[PBEsol] Ga2PtY3Mg3 [No. 157]: density of states N(E) averaged over approximately E_F ± 0.4 eV = 0.740 states/eV per atom
[PET-MAD-S 1.6 (machine-learned potential)] TiSi2 [P3212], Ag substituting for Ti, 1 in 9: energy of substitution = 3.6 eV
[HSE06] Cu2ScSi [No. 63], (001) face, thickness t = 12.6 Å: E_vac − E_F = 3.8 eV
[r2SCAN+D3(BJ)] ZrCu2Te3 [No. 12], (001) face, thickness t = 21.4 Å: density of states N(E) averaged over approximately E_F ± 0.2 eV = 0.065 states/eV per atom
[PBEsol] Ga4Zn3Sr2Si [No. 115], neutral Si_i defect, 30-atom supercell: density of states N(E) averaged over approximately E_F ± 0.4 eV = 0.301 states/eV per atom
[r²SCAN] GaIn4As2Sb3 [No. 119], (100) face, thickness t = 8.9 Å: ionization energy = 4.7 eV
[PBEsol+DMFT] MnCl2Br2 [No. 2], neutral V_Mn defect, 30-atom supercell: long-time d-shell moment in the paramagnet (maximum over sites) = 3.283 μB, largest instantaneous d-shell magnetic moment = 3.490 μB
[HSE06] WC-type NbN, Pt_Nb defect, 1/18 substitution: density of states N(E) averaged over approximately E_F ± 0.4 eV = 0.087 states/eV per atom
[TM] AgMgCl3 [No. 148], neutral V_Cl defect, 40-atom supercell: M_tot per cell = 1 μB, largest local magnetic moment (spin contribution) = 0.180 μB
[PBEsol] TlNa2PS4 [No. 121], neutral P_Na defect, relative to the pure elements, supercell of 32 atoms: defect formation enthalpy ΔH_f = 3.8 eV
[PET-MAD-S 1.6 (machine-learned potential)] Ga5NP4 [No. 44]: formation energy from the elements = -0.4 eV per atom
[r²SCAN] Al2CuIr2CrZr2 [No. 115], Pt_Ir defect (site 2 of 2), 1/8 substitution: energy of substitution = -0.1 eV